DFT results

According to DFT (LDA), Li2BaCd2Ge2 (space group R-3m) has a N(E) within ~0.4 eV of EF of 0.238 states/eV per atom.
At the hybrid DFT (HSE06) level, a Ga-on-Al substitution (10-fold site) in LaAl (space group Cmcm) (1/16 substitution) shows a N(E) within ~0.4 eV of EF of 0.483 states/eV per atom.